With MACE-MPA-0 (machine-learned potential), we obtain for the titanium tungsten germanide Ti2WGe6 (C222) (-1.5% (001) biaxial strain) a volume per atom of 15.4 Å³/atom.